DFT results

RPBE run on grain-boundary diffusion of C along the Σ11 (113)[11̄0] symmetric tilt boundary of fcc Ir (remark: the same calculation in r2SCAN missed its lab check) finished: energy of substitutional C above the most favourable C configuration there = 0.56 eV, energy penalty for interstitial occupancy by C relative to its most stable state there = 0.00 eV
DFT-r2SCAN run on diffusion of carbon along the Σ5 (310)[001] symmetrical tilt grain boundary in body-centered cubic tungsten (remark: this method missed its lab check) finished: energy of substitutional C above the most favourable C configuration there = 2.70 eV, energy penalty for interstitial occupancy by C relative to its most stable state there = 0.00 eV
DFT-PBEsol run on interfacial diffusion of C at the Ir(111)/TaN(0001) coincidence interface with N-terminated WC-type TaN, coincidence-site match of 16:13 surface cells, θ = 13.9°, TaN strain 2.7%, 2.7% (remark: the same calculation in r2SCAN missed its lab check; an idealized interface) finished: energy of substitutional C above the most favourable C configuration there = 0.00 eV, energy penalty for interstitial occupancy by C relative to its most stable state there = 0.26 eV